First-principles data

Task: estimate the PET-OMat-S (machine-learned potential) result for a neutral Si vacancy (next to 3 Si and 1 Sn) in Sn6GeSi3 (space group R3m) (30-atom cell, from the pure elements).
Answer: formation energy 1.5 eV

Task: estimate the MACE-MPA-0+D3(BJ) (machine-learned potential) result for a neutral Y vacancy (site 1 of 2) in NaY2AgSe4 (space group P2/m) (32-atom cell, from the pure elements).
Answer: formation energy 6.2 eV

Task: estimate the MACE-MPA-0 (machine-learned potential) result for a neutral vacancy on the nickel sublattice (5-fold site) in HfTiNi2Si8 (hafnium titanium nickel silicide) (space group P1) (36-atom cell, from the pure elements).
Answer: formation energy 1.2 eV

Task: estimate the MACE-MPA-0 (machine-learned potential) result for a neutral vacancy on the germanium sublattice in V2Ni9Ge (vanadium nickel germanide) (space group P4/mmm) (48-atom cell, from the pure elements).
Answer: formation energy 2.0 eV

Q: What does PBEsol give for a neutral vacancy on the fluorine sublattice (site 6 of 6) in CsSnGaF6 (cesium tin gallium fluoride) (space group P1) (27-atom cell, from the pure elements)?
A: The formation energy is 5.2 eV.

Q: What does AM05 give for a neutral vacancy on the arsenic sublattice (site 1 of 3) in In2Al3As3Sb2 (space group Imm2) (50-atom cell, from the pure elements) (remark: doubtful: it includes the strain energy of another functional's geometry)?
A: The formation energy is 2.7 eV.

Task: estimate the optB88-vdW result for a neutral vacancy on the indium sublattice in Zr2Pd2Ag2InAl (space group P-4m2) (32-atom cell, from the pure elements) (remark: doubtful: it includes the strain energy of another functional's geometry).
Answer: formation energy 2.3 eV

Q: What does LDA give for a neutral vacancy on the arsenic sublattice (site 1 of 3) in In4Al2P3As3 (space group Pmm2) (24-atom cell, from the pure elements) (remark: doubtful: it includes the strain energy of another functional's geometry)?
A: The formation energy is 3.2 eV.

Task: estimate the SOGGA result for a neutral selenium-on-platinum antisite defect (site 1 of 5) in Pt5S4Se3Te3 (space group P3m1) (45-atom cell, from the pure elements) (remark: doubtful: it includes the strain energy of another functional's geometry).
Answer: formation energy 1.4 eV

Task: estimate the r2SCAN result for a neutral vacancy on the niobium sublattice in SrTi2Nb2O6 (strontium titanium niobium oxide) (space group P4/mmm) (33-atom cell, from the pure elements).
Answer: formation energy 2.0 eV

Q: What does r2SCAN give for a neutral vacancy on the oxygen sublattice (next to 1 Sn and 3 Zn) in MgZn3Sn2O8 (magnesium zinc tin oxide) (space group Imm2) (28-atom cell, from the pure elements)?
A: The formation energy is 4.4 eV.

Task: estimate the HSE06 result for a neutral vacancy on the antimony sublattice in In2GaAsSb2 (space group I-4m2) (30-atom cell, from the pure elements) (remark: doubtful: it includes the strain energy of another functional's geometry).
Answer: formation energy 2.8 eV